First-principles data

## bare Cu(111), ordered monolayer of the thiol C6H5F9S (R-SH → RS* + ½ H2, R = 1H,1H,2H,2H-perfluorohexyl)
r2SCAN+rVV10 on rev-vdW-DF2 geometries results
remark: this kind of calculation missed its lab check; without the metal adatoms that real thiolates bind
most stable coverage by energy per molecule (among 2.6, 3.04 and 3.64): 3.04 molecules/nm²

## clean monoclinic HfO2(001), ordered monolayer of the thiol C6H6S (R-SH → RS* + H*, R = phenyl, H* on a surface anion)
BEEF-vdW on rev-vdW-DF2 geometries results
remark: this kind of calculation missed its lab check; at one density or more, includes a rearrangement of the surface
energetically most favourable coverage on a per-molecule basis, of 2.53 and 3.79: 2.53 molecules/nm²